Calculations on N on O's site next to interstitial H in cubic Y2O3 (Ia-3) (charge -1, spin 1/2, about C1 symmetry) with r2SCAN on HSE06 geometries (remark: this charge is never the stable one) yield a net unpaired spin on all hydrogen atoms combined of 0.00 electrons, a net unpaired spin on all nitrogen atoms combined of 0.01 electrons, a net unpaired spin on all oxygen atoms combined of 0.38 electrons and a net unpaired spin on all yttrium atoms combined of 0.61 electrons. Calculations on the Mg_Hf–H_i complex in HfO4Zr (Pc, #7) (polar orthorhombic phase, Hf and Zr in alternate (001) planes, charge 0, spin 1/2, about C1 symmetry) with DD-PBE0 on HSE06 geometries (remark: this charge is never the stable one) yield a net unpaired spin on all hydrogen atoms combined of 0.00 electrons, a net unpaired spin on all hafnium atoms combined of -0.01 electrons, a net unpaired spin on all magnesium atoms combined of -0.01 electrons, a net unpaired spin on all oxygen atoms combined of 1.03 electrons and a net unpaired spin on all zirconium atoms combined of -0.02 electrons.